Simulation summary

## monoclinic VTa3C2 in Pm
PBEsol+DMFT results
maximum dynamically screened moment of a d shell in the paramagnetic state: 0.113 μB
max. instantaneous d moment: 1.779 μB
quasiparticle mass enhancement: 1.098

## rhombohedral Lu6TeS12 in R-3
DFT-r2SCAN results
incompressibility: 74 GPa

## orthorhombic AlInSb2 in Pmm2
PET-OMAD-S (machine-learned potential) results
incompressibility: 46 GPa

## rhombohedral HgMgS2 in R-3m
DFT-r2SCAN results
E_form: -0.88 eV atom⁻¹

## hexagonal Ga3Ti4 in P6/mmm
SevenNet-0 (machine-learned potential) results
incompressibility: 119 GPa

## rhombohedral SiGe3 in R3m
GFN1-xTB (tight binding) results
lowest zone-centre optic mode frequency (negative when imaginary): 46.67 cm-1

## corundum-type indium sulphide, under +1.5% shear between [0001] and [1-100]
GW (G₀W₀@LDA) results
calculated direct gap Eg,dir: 1.411 eV
experiment: unstrained In2S3 (β, I41/amd): smallest direct gap = 2.0 eV (300 K, optical)

## tetragonal Ag3ZrSc2 in P4/mmm
DFT-HSE06 results
calculated VBM–CBM gap: 0.00 eV